cubic ScPb<sub>2</sub>SbS<sub>6</sub> [Fm-3m]
functional: PET-OMAD-S (machine-learned potential)
lowest optical phonon at the zone centre (negative if imaginary): -169.4 cm⁻¹

orthorhombic CdHgSe<sub>2</sub> [Pmn2<sub>1</sub>]
functional: PBE
lowest optical phonon at the zone centre (negative if imaginary): 21.63 cm⁻¹

orthorhombic aluminium antimonide (AlSb) [Cmcm], +3% [010] uniaxial strain
functional: PET-OMat-S (machine-learned potential)
lowest optical phonon at the zone centre (negative if imaginary): 52.96 cm⁻¹

alpha-aluminum(III) oxide, under 15 GPa pressure
functional: PET-MAD-S 1.6 (machine-learned potential)
lowest optical phonon at the zone centre (negative if imaginary): 335.7 cm⁻¹

orthorhombic elemental phosphorus (P) [Cmce], +2.4% biaxial strain parallel to (010)
functional: PBE+D4
lowest optical phonon at the zone centre (negative if imaginary): 107.5 cm⁻¹

hexagonal HfZrN<sub>2</sub> [P-6m2]
functional: PET-MAD-S 1.6 (machine-learned potential)
lowest optical phonon at the zone centre (negative if imaginary): 154.0 cm⁻¹

orthorhombic TiW [Cmmm], +3% [010] uniaxial strain
functional: PET-MAD-S 1.6 (machine-learned potential)
lowest optical phonon at the zone centre (negative if imaginary): 151.7 cm⁻¹

Ta3Co3Ge2Si [P-6]
functional: PET-OMat-S (machine-learned potential)
lowest optical phonon at the zone centre (negative if imaginary): 62.36 cm⁻¹

rhombohedral Ga<sub>4</sub>PAs<sub>3</sub> [R3m]
functional: PBE
lowest optical phonon at the zone centre (negative if imaginary): 52.03 cm⁻¹

NbCoTe2, sheet, +2% biaxial strain in its plane
functional: MACE-MPA-0 (machine-learned potential)
lowest optical phonon at the zone centre (negative if imaginary): 32.52 cm⁻¹

wurtzite boron nitride, -2.4% [11-20] uniaxial strain
functional: PBE
lowest optical phonon at the zone centre (negative if imaginary): 472.3 cm⁻¹
mean electronic relative permittivity: 4.606
lab value: unstrained BN (cubic, F-43m): electronic permittivity 4.5 (300 K)

trigonal Na<sub>5</sub>Pb<sub>2</sub>O<sub>6</sub> [P-31m]
functional: SevenNet-0 (machine-learned potential)
lowest optical phonon at the zone centre (negative if imaginary): -130.2 cm⁻¹

IrCoSi4 [R-3m]
functional: SevenNet-l3i5 (machine-learned potential)
lowest optical phonon at the zone centre (negative if imaginary): 87.42 cm⁻¹

orthorhombic lanthanum monosilicide (LaSi) [Cmcm], lattice parameters set to YbSi values
functional: r²SCAN
lowest optical phonon at the zone centre (negative if imaginary): 109.7 cm⁻¹

trigonal Mg<sub>6</sub>S<sub>3</sub>Se<sub>2</sub>Te [P3m1]
functional: PET-MAD-S 1.6 (machine-learned potential)
lowest optical phonon at the zone centre (negative if imaginary): 33.39 cm⁻¹

Sn3Si7 [R3m], -2.4% biaxial strain in the (0001) plane, other dimensions held
functional: r²SCAN
lowest optical phonon at the zone centre (negative if imaginary): 46.29 cm⁻¹